Compound	System	Method	Remark	Total cross section for ionization by electron impact at 8 eV [Å²]	Total cross section for ionization by electron impact at 10 eV [Å²]	Total cross section for ionization by electron impact at 12 eV [Å²]	Total cross section for ionization by electron impact at 15 eV [Å²]	Total cross section for ionization by electron impact at 20 eV [Å²]	Total cross section for ionization by electron impact at 30 eV [Å²]
gaseous In(NMe3)	name: (trimethylamine)indium	binary-encounter-Bethe (BEB) theory on Hartree-Fock orbitals with an ωB97M-V threshold	not checked against measurements	2.18	3.33	4.34	5.71	8.39	12.2
gaseous IrCp(thf)	name: (cyclopentadienyl)(tetrahydrofuran)iridium	binary-encounter-Bethe (BEB) theory on Hartree-Fock orbitals with an ωB97M-V threshold	not checked against measurements; Hartree-Fock's electronic state may differ from DFT's; a ground state's spin is unsure	1.26	2.76	4.57	7.50	13.3	22.0
gaseous InMe2(NHtBu)	name: (tert-butylamido)dimethylindium	binary-encounter-Bethe (BEB) theory on Hartree-Fock orbitals with an ωB97M-V threshold	not checked against measurements	0.0266	0.442	1.20	3.07	8.18	15.5
gaseous Lu(OH)	name: hydroxolutetium	binary-encounter-Bethe (BEB) theory on Hartree-Fock orbitals with an ωB97M-V threshold	not checked against measurements; Hartree-Fock's electronic state may differ from DFT's	0.612	1.57	2.32	3.28	4.53	5.87
gaseous Ru(CO)(CNMe)	name: carbonyl(methyl isocyanide)ruthenium	binary-encounter-Bethe (BEB) theory on Hartree-Fock orbitals with an ωB97M-V threshold	not checked against measurements; Hartree-Fock's electronic state may differ from DFT's; a ground state's spin is unsure	0.364	1.22	2.32	3.93	6.87	11.4
gaseous AlMe(OiPr)	name: isopropoxo(methyl)aluminium	binary-encounter-Bethe (BEB) theory on Hartree-Fock orbitals with an ωB97M-V threshold	not checked against measurements	0.203	0.636	1.05	2.37	5.80	10.7
gaseous Ni(CO)2(NMe3)	name: dicarbonyl(trimethylamine)nickel	binary-encounter-Bethe (BEB) theory on Hartree-Fock orbitals with an ωB97M-V threshold	not checked against measurements; its ionization threshold is unsure; Hartree-Fock's electronic state may differ from DFT's	0.127	0.345	0.680	1.47	4.42	10.1
gaseous SnH2Me	name: dihydrido(methyl)tin	binary-encounter-Bethe (BEB) theory on Hartree-Fock orbitals with an ωB97M-V threshold	not checked against measurements	0.0222	0.424	0.900	2.06	4.11	6.63
gaseous W(OMe)4	name: tetramethoxotungsten	binary-encounter-Bethe (BEB) theory on Hartree-Fock orbitals with an ωB97M-V threshold	not checked against measurements; its ionization threshold is unsure; Hartree-Fock's electronic state may differ from DFT's	0.294	0.843	1.35	3.09	7.05	13.8
gaseous AlH(NEt2)	name: (diethylamido)hydridoaluminium	binary-encounter-Bethe (BEB) theory on Hartree-Fock orbitals with an ωB97M-V threshold	not checked against measurements	0.218	0.781	1.47	3.05	6.68	11.8
gaseous CaBr	name: calcium monobromide	binary-encounter-Bethe (BEB) theory on Hartree-Fock orbitals with an ωB97M-V threshold	not checked against measurements	1.25	2.16	3.48	5.40	7.42	9.09
gaseous RuCp(CO)2	name: dicarbonyl(cyclopentadienyl)ruthenium	binary-encounter-Bethe (BEB) theory on Hartree-Fock orbitals with an ωB97M-V threshold	not checked against measurements; Hartree-Fock's electronic state may differ from DFT's	0.106	0.502	1.39	3.02	6.61	12.9